{"compound": "trigonal V2CoNi2Si4", "space_group": "P3m1", "method": "HSE06", "remark": "doubtful", "energy of formation [eV/atom]": -0.2}
{"compound": "trigonal NiCu3InBi", "space_group": "P3m1", "method": "HSE06", "remark": "doubtful: it includes the strain energy of another functional's geometry", "energy of formation [eV/atom]": 0.1}
{"compound": "monoclinic Hf2Zr2Se7Te", "space_group": "Pm", "method": "r2SCAN+D3(BJ)", "energy of formation [eV/atom]": -1.5}
{"compound": "monoclinic Pd2PtB2", "space_group": "C2", "method": "r2SCAN", "energy of formation [eV/atom]": -0.2}